Simulation summary

[PBEsol] vacancy-ordered double perovskite cesium hexachlorotellurate: hole conductivity effective mass (directional harmonic mean) = 2.071 m_0